Computed values

| formula | space group | system | method | DOS within ~0.4 eV of E_F [states/eV per atom] |
|---|---|---|---|---|
| CN2Ta6 | P-3m1, #164 | neutral antisite C on the N sublattice, supercell of 36 atoms | r²SCAN+SOC | 0.367 |